aluminum arsenide AlAs, C–vacancy complex (C$_\text{As}$–v$_\text{As}$), charge +2, Cs symmetry, local vibrational mode: the highest of 8, mainly a stretch of Al-C / r²SCAN (remark: the structure may be metastable in r2SCAN) / ¹²C→¹³C isotope shift of the harmonic frequency for the defect's C atom: -21.9 cm^-1
magnesium oxide MgO, B–N complex (B$_\text{Mg}$–N$_\text{O}$), charge 0, Cs symmetry, local vibrational mode: the 4th highest of 4, shared by the defect's B and N / r²SCAN (remark: its lab check passed, but had no case like this) / harmonic ¹⁴N → ¹⁵N isotope shift for the defect N atom: -3.4 cm^-1 / change in harmonic wavenumber when the defect's boron-11 atom is replaced by boron-10: 23.5 cm^-1
HfZrO4 (Pc), N on O's site next to Si on Hf's site, polar orthorhombic phase, Hf and Zr in alternate (001) planes, charge +3, at a 3-fold site of O, C1 symmetry, local vibrational mode: the highest of 2 / r²SCAN (remark: its lab check passed, but had no case like this) / harmonic ¹⁴N → ¹⁵N isotope shift for the defect N atom: -19.9 cm^-1 / isotopic shift Δν in the harmonic approximation (³⁰Si relative to ²⁸Si at the Si atom of the defect): -1.8 cm^-1
4H-SiC, Sc–O complex (Sc$_\text{Si}$–O$_\text{i}$), 4H polytype, charge 0, Cs symmetry, local vibrational mode: the highest of 2, mainly a stretch of C-O / r²SCAN / ν$_{harm}$(¹⁸O) − ν$_{harm}$(¹⁶O) for isotopic substitution of the defect O: -32.2 cm^-1 / ¹²C→¹³C isotope shift of the harmonic frequency for one C atom 1.36 Å from the defect's O: -24.0 cm^-1
aluminum nitride AlN, Si–N complex (Si$_\text{Al}$–N$_\text{i}$), charge +1, Cs symmetry, local vibrational mode: the highest of 2, mainly a stretch of N-N / r²SCAN / harmonic ¹⁴N → ¹⁵N isotope shift for the defect N atom: -27.1 cm^-1 / isotopic shift Δν in the harmonic approximation (³⁰Si relative to ²⁸Si at the Si atom of the defect): -1.0 cm^-1 / harmonic isotopic shift on substituting ¹⁵N for ¹⁴N at a site 1.36 Å from the defect's N: -16.2 cm^-1
gallium phosphide GaP, N–O complex (N$_\text{P}$–O$_\text{P}$), charge -1, C1 symmetry, local vibrational mode: the 5th highest of 5 / r²SCAN (remark: the cell may be too small; may lie within the host's longitudinal optical band) / ν$_{harm}$(¹⁸O) − ν$_{harm}$(¹⁶O) for isotopic substitution of the defect O: -15.0 cm^-1 / harmonic ¹⁴N → ¹⁵N isotope shift for the defect N atom: -0.9 cm^-1
bixbyite In$_2$O$_3$ (Ia$\bar{3}$, no. 206), Ga–Si complex (Ga$_\text{In}$–Si$_\text{In}$), charge +1, C1 symmetry, local vibrational mode: the 4th highest of 4 found about its light atoms / r²SCAN (remark: its lab check passed, but had no case like this) / isotopic shift Δν in the harmonic approximation (³⁰Si relative to ²⁸Si at the Si atom of the defect): -4.3 cm^-1
anatase (TiO$_2$), N–N complex (N$_\text{O}$–N$_\text{O}$), charge +4, C2 symmetry, local vibrational mode: the only one, mainly a stretch of N-N / r²SCAN (remark: its lab check passed, but had no case like this) / ¹⁴N → ¹⁵N isotope shift of the harmonic frequency with both defect N atoms substituted: -79.1 cm^-1
gallium arsenide GaAs, B–Cu complex (B$_\text{Ga}$–Cu$_\text{Ga}$), charge -1, Cs symmetry, local vibrational mode: the 2nd highest of 3 / r²SCAN (remark: a nearby empty level may soften the modes too much) / change in harmonic wavenumber when the defect's boron-11 atom is replaced by boron-10: 21.9 cm^-1
Ge, C–N complex (C$_\text{Ge}$–N$_\text{Ge}$), at the measured lattice, charge -1, C3v symmetry, local vibrational mode: the highest of 3, 2-fold degenerate / r²SCAN (remark: a nearby empty level may soften the modes too much; the cell may be too small) / ¹²C→¹³C isotope shift of the harmonic frequency for the defect's C atom: -24.3 cm^-1
alpha-Al$_2$O$_3$ (R$\bar{3}$c, no. 167), C–C complex (C$_\text{Al}$–C$_\text{Al}$), charge +4, Ci symmetry, local vibrational mode: the highest of 6, shared by the defect's C and C / r²SCAN (remark: its lab check passed, but had no case like this) / harmonic isotopic shift Δν of the doubly labelled ¹³C₂ defect relative to the ¹²C₂ defect: -42.1 cm^-1
cubic Y$_2$O$_3$, Al–Hf complex (Al$_\text{Y}$–Hf$_\text{Y}$), charge -1, C1 symmetry, local vibrational mode: the highest of 2 found about its light atoms, mainly a stretch of O-Al / r²SCAN (remark: its lab check passed, but had no case like this) / harmonic wavenumber shift Δν for ¹⁸O-for-¹⁶O substitution at one oxygen atom 1.76 Å from the defect's aluminum: -23.8 cm^-1
A-La$_2$O$_3$, Si–H complex (Si$_\text{La}$–H$_\text{i}$), charge -2, C1 symmetry, local vibrational mode: the 4th highest of 5, mainly a stretch of O-Si / r²SCAN (remark: its lab check passed, but had no case like this; the structure may be metastable in r2SCAN) / isotopic shift Δν in the harmonic approximation (³⁰Si relative to ²⁸Si at the Si atom of the defect): -6.9 cm^-1 / harmonic wavenumber shift Δν for ¹⁸O-for-¹⁶O substitution at one oxygen atom 1.71 Å from the defect's silicon: -20.9 cm^-1
indium phosphide InP, vacancy–H complex (v$_\text{P}$–H$_\text{i}$), charge +2, C3v symmetry, local vibrational mode: the highest of 2, mainly a stretch of In-H / r²SCAN / Δω$_{harm}$ (H→D at the defect): -392.7 cm^-1 / ν(H)/ν(D) (harmonic, H → D at the defect): 1.408